DFT results

NaCa2Ta3O10 (P21) | HSE | theoretical band gap 4.3 eV
Rb₂CaSe₂ (No. 72) | r2SCAN+rVV10 | theoretical band gap 2.7 eV
NaBiTeS (No. 11) | r2SCAN+rVV10 | theoretical band gap 1.5 eV
KHf₄Ta₂N₉ (No. 12) | r²SCAN | theoretical band gap 2.8 eV
Li₂Al₂W₃TeO₁₆ (No. 3) | DD-r2SCANH with spin-orbit coupling | theoretical band gap 5.5 eV
MgInGaF₆ (No. 62) | r²SCAN | theoretical band gap 4.5 eV
Cd₃WN₄ (No. 121) | HSE | theoretical band gap 2.0 eV
Li₂TiN₂ (No. 137) | HSE | theoretical band gap 2.9 eV
CoBeP (Pnma) | r²SCAN | theoretical band gap 0.0 eV
PtSe4 (P21/c) | r2SCAN+D4 | theoretical band gap 0.0 eV
NaGdIn11Al3F24 (Cmmm) | r²SCAN | theoretical band gap 1.2 eV
TlI₃ (thallium triiodide) (No. 63) | HSE | theoretical band gap 1.4 eV
HgGaO2 (C2/m) | HSE | theoretical band gap 0.8 eV
BaSrCu₂ (No. 59) | r²SCAN | theoretical band gap 0.0 eV
Zn₂SnSiN₄ (No. 31) | r2SCAN+rVV10 | theoretical band gap 1.6 eV
Mg23OsMo8O48 (R3) | HSE | theoretical band gap 2.5 eV
V₄B₁₁ (No. 65), spin-paired calculation | r²SCAN | theoretical band gap 0.0 eV
Li₃Cu₂Al₅S₁₀ (No. 4) | DD-RSH-CAM with spin-orbit coupling | theoretical band gap 5.1 eV
Ti6AlGe (P-6m2) | r²SCAN | theoretical band gap 0.0 eV
AgTh₂Nb₃O₁₂ (No. 15) | r²SCAN | theoretical band gap 3.1 eV
Pd₅Cu₁₂As₆ (No. 157) | r²SCAN | theoretical band gap 0.0 eV
Zr₃Ge₂C₂ (No. 164) | r²SCAN | theoretical band gap 0.0 eV
Ba₂Cr₂Ti₄O₁₃ (No. 12) | HSE | theoretical band gap 3.7 eV
RbAsSe2 (P21/c) | HSE | theoretical band gap 2.2 eV
CsGeBr₃ (cesium germanium bromide) (No. 19) | HSE06+D3 | theoretical band gap 3.7 eV
Cd2(PO4)F (Pnnm) | HSE | theoretical band gap 4.3 eV
Zr₆Te₅ (No. 38) | r2SCAN+rVV10 | theoretical band gap 0.0 eV
RhSn₁₀Ge₄AsO₃₂ (No. 69) | r²SCAN | theoretical band gap 0.3 eV
Ge₃W₂MoO₁₂ (No. 12) | HSE | theoretical band gap 0.9 eV
Ta₄AlC₃ MAX phase | HSE | theoretical band gap 0.0 eV [experiment: band gap 0 eV (β, metallic, no gap)]
BaThS3 (Pnma), start: r²SCAN | GW (G0W0 from r2SCAN) | theoretical band gap 2.8 eV
BaPaN₂ (No. 129) | r2SCAN+rVV10 | theoretical band gap 0.0 eV